Computed values

Ag substituting for Sc at the Σ5 (210)[001] symmetric tilt grain boundary in L12 Al3Sc, 0.89 solute atoms per nm²
functional: r2SCAN
remark: not checked against measurements
segregation energy from the same sort of site in bulk Al3Sc (negative if bound) (most stable site): -1.06 eV